When the (100) surface plane of NbRu5 (#65) (3.8 Å thick layer) is calculated with GGA-PBEsol, the surface energy is 3.15 J/m².
We ran HSE06 on phosphorus substituting for arsenic (P_As) (site 2 of 3) in Sr2MgCu3As4 (#115) (1/16 substitution) and found that its density of states within about 0.4 eV of the Fermi level is 0.100 states/eV per atom.
When a slab cut parallel to the (110) plane of TiRuRhZn (~8 Å thick) is calculated with GGA-PBEsol, the density of states within about 0.2 eV of the Fermi level is 0.632 states/eV per atom.
We ran PET-OMat-S (machine-learned potential) on NbVCrCo (#139) and found that its shear modulus (Hill average) is 57.10 GPa, its Young's modulus (Hill average) is 155.8 GPa, its highest zone-centre vibration of the computed cell is 296.5 cm⁻¹, its energy of mixing from V2CrCo and Nb2CrCo in the P4/mmm structure is 41.63 meV/atom, its Poisson's ratio (Hill average) is 0.364 and its longitudinal speed of sound in a polycrystal is 5.835 km/s.
When tantalum substituting for hafnium (Ta_Hf) in HfIrCu4 (#216) (1/4 substitution) is calculated with HSE06, the density of states within about 0.4 eV of the Fermi level is 0.456 states/eV per atom.
We ran HSE06 on the (110) surface plane of RbIn4I5 (#87) (7.7 Å thick layer) and found that its electron affinity is 2.50 eV.
We ran r²SCAN on lithium substituting for gallium (Li_Ga) (9-fold site) in CaCo2Ga3 (#63) (1/12 substitution) and found that its density of states within about 0.4 eV of the Fermi level is 0.698 states/eV per atom.
When the (110) surface plane of BaSr (#227) (10.1 Å thick layer) is calculated with GGA-PBEsol, the work function is 2.51 eV.
When a neutral Zn vacancy (14-fold site) in TaCu2Zn3 (P4/mmm) (24-atom cell, from the pure elements) is calculated with r²SCAN, the formation energy is 1.50 eV.
When the (11-20) surface plane of SrNiSi2 (#160) (5.8 Å thick layer) is calculated with HSE06, the computed band gap is 0.00 eV.
When yttrium substituting for calcium (Y_Ca) in CaTi2O4 (#63) (1/6 substitution) is calculated with vdW-DF-C09, the density of states within about 0.4 eV of the Fermi level is 0.446 states/eV per atom.
We ran r²SCAN on Al2InB3P3Sb3 (#157) and found that its volume is 20.2 Å³ per atom.
We ran evGW@r²SCAN on selenium substituting for sulfur (Se_S) (site 3 of 4) in Ca2GeS4 (#4) (1/16 substitution) and found that its computed widest gap near the Fermi level is 4.473 eV and its computed gap between filled and empty levels is 4.473 eV.
When zinc substituting for cobalt (Zn_Co) (3-fold site) in Mn2Co21B6 (#225) (1/21 substitution) is calculated with r²SCAN, the lattice constant a is 10.46 Å, the mean distance from the doped site to its 3 nearest neighbours is 2.200 Å and the change in volume per atom is 1.337 %.
When Sc4GeTe4 (#12) is calculated with PET-MAD-S 1.6 (machine-learned potential) (remark: without LO-TO splitting), the highest zone-center phonon frequency is 264 cm⁻¹.
We ran HSE12s+SOC on the (101) surface of YNi2Cu4 (I4/mmm) (11.3 Å film) and found that its work function is 4.41 eV.